First-principles data

Ti3VN2 [Imma] was studied in PBEsol, where its volume per atom equals 11.6 Å³ per atom. Ga3AlAsSb3 [R3m] was studied in LDA, where its D(E) averaged from about 0.2 eV below to about 0.2 eV above EF equals 0.036 states/eV per atom. Mg3S2Se [P6_3mc] (at 2 GPa) was studied in TM, where its volume per atom equals 22.7 Å³ per atom. Within PET-OMat-S (machine-learned potential), SmInTe2 [R-3m] is found to have a G_Hill of 18.68 GPa, a Hill-averaged Young's modulus of 45.76 GPa, a C11 of 50.60 GPa, a C12 of 12.04 GPa, a C13 of 18.95 GPa and a C33 of 48.49 GPa.